Simulation summary

CoPt2O6 [P-31m] | r2SCAN+U | cobalt 3d density of states at the Fermi energy per eV per cobalt atom: 0.20 | platinum 5d density of states at the Fermi energy per eV per platinum atom: 0.21 | oxygen 2p density of states at the Fermi energy per eV per oxygen atom: 0.17
Ni₅ZnGa₂ [Cmmm, no. 65] | r2SCAN meta-GGA | nickel 3d density of states at the Fermi energy per eV per nickel atom: 0.32 | zinc 3d density of states at the Fermi energy per eV per zinc atom: 0.005 | gallium 4s density of states at the Fermi energy per eV per gallium atom: 0.068 | gallium 4p density of states at the Fermi energy per eV per gallium atom: 0.11
Ba₂SrAu₂ [P4/mbm, no. 127] | r2SCAN meta-GGA | barium 5d density of states at the Fermi energy per eV per barium atom: 0.80 | strontium 4d density of states at the Fermi energy per eV per strontium atom: 0.73 | gold 5d density of states at the Fermi energy per eV per gold atom: 0.035
Ca3Au4Zn4 [Immm] | r2SCAN meta-GGA | calcium 3d density of states at the Fermi energy per eV per calcium atom: 0.42 | gold 5d density of states at the Fermi energy per eV per gold atom: 0.047 | zinc 3d density of states at the Fermi energy per eV per zinc atom: 0.006